r²SCAN+rVV10 run on polar orthorhombic (Pca21) HfO2 with Ba on 3.12% of the cation sites and compensating vacancies on 1.56% of the O sites, (111) film at +3% biaxial strain, one quasi-random Hf31BaO63 cell finished: ⟨Z*⟩ of Ba = 2.83 e, ⟨Z*⟩ of Hf = 5.18 e, ⟨Z*⟩ of O = -2.59 e
r²SCAN+rVV10 run on t-Hf0.5Zr0.5O2:Ba (P42/nmc) with 3.12% Ba on the cation sublattice and 1.56% charge-compensating V_O on the O sublattice, polar-phase (111) in-plane lattice, ε_∥ = +2%, this phase in its lowest-energy epitaxial orientation, single quasirandom Zr16Hf15BaO63 supercell (remark: the tetragonal cell is distorted, and is tetragonal only on average) finished: ⟨Z*⟩ of Ba = 2.79 e, ⟨Z*⟩ of Hf = 5.24 e, ⟨Z*⟩ of Zr = 5.33 e, ⟨Z*⟩ of O = -2.65 e
r²SCAN+rVV10 run on polar orthorhombic (Pca21) ZrO2 with Ba on 6.25% of the cation sites and compensating vacancies on 3.12% of the O sites, stress-free, one quasi-random Zr30Ba2O62 cell finished: ⟨Z*⟩ of Ba = 2.85 e, ⟨Z*⟩ of Zr = 5.33 e, ⟨Z*⟩ of O = -2.67 e
r²SCAN+rVV10 run on polar orthorhombic (Pca21) Hf0.5Zr0.5O2 with Ba on 6.25% of the cation sites and compensating vacancies on 3.12% of the O sites, (001) layer biaxially strained by -2%, one Hf15Zr15Ba2O62 quasirandom cell, no configurational averaging finished: ⟨Z*⟩ of Ba = 2.87 e, ⟨Z*⟩ of Hf = 5.21 e, ⟨Z*⟩ of Zr = 5.28 e, ⟨Z*⟩ of O = -2.63 e
r²SCAN+rVV10 run on polar orthorhombic (Pca21) ZrO2 with Ba on 3.12% of the cation sites and compensating vacancies on 1.56% of the O sites, (111) layer biaxially strained by -2%, one Zr31BaO63 quasirandom cell, no configurational averaging finished: ⟨Z*⟩ of Ba = 2.88 e, ⟨Z*⟩ of Zr = 5.36 e, ⟨Z*⟩ of O = -2.68 e
r²SCAN+rVV10 run on monoclinic (P21/c) Hf0.75Zr0.25O2 with Ba on 3.12% of the cation sites and compensating vacancies on 1.56% of the O sites, stress-free, one quasi-random Hf23Zr8BaO63 cell finished: ⟨Z*⟩ of Ba = 2.88 e, ⟨Z*⟩ of Hf = 5.15 e, ⟨Z*⟩ of Zr = 5.21 e, ⟨Z*⟩ of O = -2.59 e
r²SCAN+rVV10 run on polar orthorhombic (Pca21) ZrO2 with Ba on 6.25% of the cation sites and compensating vacancies on 3.12% of the O sites, (111) layer biaxially strained by 0%, one Zr30Ba2O62 quasirandom cell, no configurational averaging finished: ⟨Z*⟩ of Ba = 2.85 e, ⟨Z*⟩ of Zr = 5.33 e, ⟨Z*⟩ of O = -2.67 e